1. AlBrCl3* → AlCl3* + Br* on the Al-terminated Al3Ta(110) surface: rev-vdW-DF2 d_TS(Al-Br), breaking bond 2.93 angstrom, rigid-slab imaginary frequency at the first-order saddle point, given as a positive number 38 cm^-1, Bader charge on the adsorbate in the transition state (net) -1.87 e, ZPE correction to the forward barrier 0.00 eV